First-principles data

clean copper (111) surface, HCOOH adsorbed, 0.88 nm² of surface per supercell by transition-state theory on r2SCAN+rVV10 → activation energy of non-dissociative desorption at 250 °C (Arrhenius) 0.52 eV, log10 of the frequency factor for molecular desorption in s⁻¹ at 250 °C 16.0, decadic logarithm of the molecular desorption rate constant in s⁻¹ at 150 °C 9.8, decadic logarithm of the molecular desorption rate constant in s⁻¹ at 250 °C 11.0, decadic logarithm of the molecular desorption rate constant in s⁻¹ at 350 °C 11.8, decadic logarithm of the molecular desorption rate constant in s⁻¹ at 450 °C 12.3
Σ3 [1-10](112) symmetric tilt grain boundary in RuAl of CsCl type, doped with F on an interstitial site, lowest-energy site, one solute atom per 0.87 nm² by DFT-r2SCAN (remark: the host has moments that may be an artifact) → nearest Al neighbor distance of the F solute 1.76 Å, nearest Ru neighbor distance of the F solute 2.31 Å, Bader charge of the F solute -0.99 e, volume of the Voronoi polyhedron around the F solute 10.3 Å^3
polar o-phase (Pca21) Hf0.5Zr0.5O2(001) with RuAl(110) top and bottom contacts shorted together, 8 cation planes thick, ordered alloy, CsCl-type RuAl strained to fit the film, abrupt single-domain model, polarization counted from cubic fluorite, polarized from bottom to top, with one O moved from the film's outermost layer into the electrode at the bottom interface, one per 79 Å², neutral cell, planes counted from the interface that the polarization points away from by r2SCAN+rVV10 (remark: not checked against measurements) → plane-resolved DOS at E = E_F in cation plane no. 7 0.0050 per eV per cation, plane-resolved DOS at E = E_F in cation plane no. 8 0.092 per eV per cation
gaseous GeCl3(NMe3), name: trichloro(trimethylamine)germanium by ωB97M-V//ωB97X-D3(BJ) (remark: not checked against measurements) → EA (adiabatic, anion made up of loosely associated fragments) 3.34 eV
disordered RuO2 layer on Ru(0001), with 3.8 OH per nm² (a model of ruthenium's native oxide), reaction O-H* + Ru(EtCp)2 → O-Ru(EtCp)* + EtCpH (Ru(EtCp)2 = bis(ethylcyclopentadienyl)ruthenium) at a full inhibitor layer of (dimethylamino)trimethylsilane (bound by SiMe3(NMe2) + H* → SiC3H9* + C2H7N; 2.5 per nm²), 1.57 nm² of surface per supercell by r2SCAN+rVV10 (remark: a surface atom is drawn up, over an unknown barrier; an unconfirmed saddle; one patch of a glass that a learned potential made) → reacting H-C distance at the transition state 1.36 Å, reacting Ru-O distance at the transition state 2.06 Å, reacting O-H distance at the transition state 1.25 Å, shortest reacting Ru–C distance at the TS (of 5) 2.22 Å, reacting Ru-C distance at the transition state, longest of 5 3.26 Å
zincblende Ge0.5Si0.5 [F-43m, cubic], zinc-on-germanium substitution, ordered model, q = -2, n_def = 1×10²⁰ cm⁻³, without phonon-carrier scattering by r2SCAN + T-matrix and Boltzmann transport (remark: this method missed its lab check on dopants that give free carriers; the real, disordered material conducts heat much less well) → ⟨τ_ph-def⁻¹⟩ at 0.5 THz (mass difference only) 9.7e-05 ns⁻¹, ⟨τ_ph-def⁻¹⟩ at 1 THz (mass difference only) 0.0017 ns⁻¹, ⟨τ_ph-def⁻¹⟩ at 1.5 THz (mass difference only) 0.0097 ns⁻¹, ⟨τ_ph-def⁻¹⟩ at 2 THz (mass difference only) 0.041 ns⁻¹, ⟨τ_ph-def⁻¹⟩ at 3 THz (mass difference only) 0.60 ns⁻¹, ⟨τ_ph-def⁻¹⟩ at 4 THz (mass difference only) 1.2 ns⁻¹
NH2O⁻-induced splitting of the Si–N bond of the water-solvated silicon nitride cluster Si(OH)3-NHSiH3, 3 additional explicit H₂O, etchant at 1 mol L⁻¹, associative reaction path by ωB97M-V/SMD//B3LYP-D4 (remark: this method missed its lab check; the change with temperature is unreliable; ωB97M-V's Si-N barriers are far below those from measured etch rates) → Gibbs free energy of activation ΔG‡ at 80 °C for the greatest climb from the reactants or any previously reached minimum 55.8 kJ mol⁻¹, common logarithm of the transition-state theory (TST) rate per bond per second in 1 molar etchant at 80 °C 4.6
[1-100]-tilt symmetric grain boundary on (11-22) in hcp-Os by DFT-r2SCAN → shortest Os-Os contact 2.55 Å
AlPt [P213, cubic], suspended (110)-oriented film, 1.72 nm in thickness,, 30-layer slab, Al-terminated on both sides, surface layer 0.65 Å above the next Al/Pt layer before relaxation by PBEsol on rescaled r2SCAN geometries → g(E_F), electronic density of states per atom at the Fermi level 0.308 states/(eV atom)
bare AlN(10-10), Cl atom (bonded to Si, and to Al of the surface; one of 2 alike) of intact adsorbed SiH2Cl2, coverage 1.08 per nm² by r2SCAN ΔSCF on r2SCAN+rVV10 geometries (remark: its lab check passed, but had no case like this; at best metastable, as a reacted form is lower) → binding energy E_b of the chlorine 2p3/2 level with respect to the vacuum level of the surface without adsorbates (calibrated to one measured line) 206.50 eV
H/Si(110) (H-capped everywhere but the reacting site), band of the bend of SiH bonded to Si (mixed with the bend of SiH bonded to three Si; one mode per cell) at the reacting site after the step SiH3* → SiH* + H2(g) (at two bonded surface atoms (Si-SiH3 and Si-H)), computational cell 1.3 nm² in area by r2SCAN+rVV10 (remark: the product may have lower forms) → harmonic wavenumber 624 cm⁻¹, ω_harm (D in place of H) 457 cm⁻¹
initially bare CoSi2(111), ending in a Si-Co-Si trilayer, after adsorbing 24.6 H per nm², periodic surface cell, 1.10 nm² in area by rev-vdW-DF2//r2SCAN+rVV10 (remark: a rebuilt layer, which a real surface needn't reach) → electronic work function 4.73 eV, work function change upon surface modification -0.57 eV
Wulff shape of polar orthorhombic (Pca21) ZrO2, polar axis c, with water at a chemical potential of -1.0 eV from a free molecule's energy at 0 K, built from the faces (001), (010), (011), (100), (101), (110), (111) by r2SCAN+rVV10 (remark: not checked against measurements) → area share of the (111) faces 33 %, area share of the (100) faces 7 %, area share of the (010) faces 8 %, area share of the (001) faces 16 %, area share of the (110) faces 27 %, area share of the (011) faces 4 %
amorphous Si3N4 with 4.3 NH2 and 4.3 NH per 100 Å² of surface, reaction [C2H3O2]* + Hf(OiPr)4 → OiPr* + [C2H3O2]Hf(OiPr)3 (Hf(OiPr)4 = tetraisopropoxohafnium) at a full inhibitor layer of acetic acid (bound by AcOH + NH2* → C2H3O2* + NH3; 4.3 per nm²), less one molecule per cell,, 10 Pa gas pressure, 1.16 nm² cell by transition-state theory on optB88-vdW//r2SCAN+rVV10 (remark: not checked against measurements; crowded by its periodic images; from a constrained structure, not a true saddle; its edge-sharing tetrahedra may be unusually reactive; one patch of a glass that a learned potential made; the slab has a lower form; with estimated vibrations) → log₁₀ of the net reaction rate per surface site (s⁻¹) at 150 °C, side reactions ignored -11.1, log₁₀ of the net reaction rate per surface site (s⁻¹) at 250 °C, side reactions ignored -9.8, log₁₀ of the net reaction rate per surface site (s⁻¹) at 350 °C, side reactions ignored -9.3
amorphous Ga-Zn-O with Ga:Zn = 1:5, Zn atom (bonded to 4 O; 3.64 Å from the defect) at interstitial H (charge -1; as H on metal; nearest metals Zn at 1.6 Å, Zn at 1.7 Å, Zn at 3.2 Å, Zn at 3.2 Å and Zn at 3.2 Å) by DFT-r2SCAN (remark: not checked against measurements; a learned potential made the glass; usually not the lowest form at this charge; without the cell's charged background, about 0.2 eV higher per unit of positive charge; with the core hole its sign may differ) → initial-state Zn 1s binding energy relative to the average for zinc in the defect-free film -0.23 eV, Zn 1s binding energy shift in the initial-state approximation, relative to the same atom without the defect -0.36 eV
TiBaO3 [P4mm, tetragonal], tetragonal perovskite structure, in tension along [100], other stresses relaxed by DFT-r2SCAN (remark: in r2SCAN the structure is unstable, or nearly so, even before it's strained) → ε_trans along [010] at ε_axial = +15% -2.8 %, ε_trans along [010] at ε_axial = +17.5% -3.2 %, ε_trans along [010] at ε_axial = +20% -3.5 %, ε_trans along [010] at ε_axial = +22.5% -3.8 %, ε_trans along [010] at ε_axial = +25% -4.0 %, ε_trans along [010] at ε_axial = +27.5% -4.2 %
reaction Ni(acac)2* → Ni(acac)* + acac* on Ni/Si-terminated NiSi(111), acac: acetylacetonate by harmonic transition-state theory on rev-vdW-DF2 (remark: this method missed its lab check on barriers; an adsorbed state has a lower form, perhaps behind a barrier; DFT didn't follow the whole path) → decadic logarithm of the forward rate coefficient in s⁻¹ at 200 °C 11.9, decadic logarithm of the forward rate coefficient in s⁻¹ at 300 °C 12.0, decadic logarithm of the forward rate coefficient in s⁻¹ at 400 °C 12.0
pyrite-type SiP2, r2SCAN-optimized geometry by DFT-HSE06 → ρ₀λ product (constant mean free path approximation) 61.6 ×10⁻¹⁶ Ω m²
wurtzite GaN with Be on 4.17% of the cation sites and Ti on 4.17% of the cation sites, stress-free, one quasi-random Ga44Be2Ti2N48 cell by DFT-r2SCAN (remark: not checked against measurements) → square of the thickness-mode electromechanical coupling factor k_t 1.3 %
F_O in the W(110)/a-HfO2/W(110) stack, d = 2.1 Å from the electrode's outermost plane, interface 1, 1 Hf + 3 W coordination, 8.8×10¹³ cm^-2 by DFT-HSE06 (remark: one site in one model; the defect moves or rebonds away from this site; only its sign was checked against measurements) → electron barrier shift (positive for an increase in effective work function) 0.13 eV
Hf3As2 [Pnma, orthorhombic], structure optimized with r2SCAN, axes chosen so that a > c > b by r2SCAN with spin–orbit coupling + Boltzmann transport with a constant mean free path (remark: not checked against measurements) → transverse orbital magnetoresistance Δρ/ρ at Bλ = 100 T nm (averaged over three axes) 2.7 %, transverse orbital magnetoresistance Δρ/ρ at Bλ = 1000 T nm (averaged over three axes) 58 %, three-axis-averaged longitudinal orbital magnetoresistance at Bλ = 100 T·nm 0.81 %, three-axis-averaged longitudinal orbital magnetoresistance at Bλ = 1000 T·nm 13 %
NH2N(a) → NH2(a) + N(a) on the Mo(111) facet by rev-vdW-DF2 → N···N distance in the TS, breaking bond 1.80 Å, imaginary frequency of the transition state (magnitude, rigid slab) 456 cm⁻¹, net Bader charge of the adsorbate at the transition state -1.18 e, zero-point energy correction to the forward activation energy -0.08 eV
C54 TiSi2(001) / about 5 Å of melt-quenched TiN / C54 TiSi2(001) junction, the lowest in energy of 3 small samples, listed from the bottom up, close-packed rows parallel, with a the shortest axis and c the longest by DFT-r2SCAN (remark: a learned potential made the glass; the film has reacted with the leads) → q_Bader(Ti), interlayer average 1.61 e, q_Bader(N), interlayer average -1.73 e
aqueous cleavage of the Si-C bond of Si(OH)3-CH2NH2 (a cluster model of a low-k film, as made or after a plasma) by HF2⁻, 3 additional explicit H₂O, etchant at 1 mol L⁻¹, associative reaction path by ωB97M-V/C-PCM//B3LYP-D4 (remark: this method missed its lab check) → ΔG of the reactant complex vs. separated reactants (25 °C) -13.4 kJ mol⁻¹, free energy of the Si–F bond-forming transition state TS1 relative to the isolated reactants at 25 °C 14.1 kJ mol⁻¹, ΔG of the adduct intermediate with respect to the separate reactants at 25 °C 4.7 kJ mol⁻¹, free energy of the second transition state (Si–C bond breaking and hydrogen transfer) relative to the isolated reactants at 25 °C 86.0 kJ mol⁻¹, Gibbs free energy change from the separated reactants to the product complex at 25 °C -111.7 kJ mol⁻¹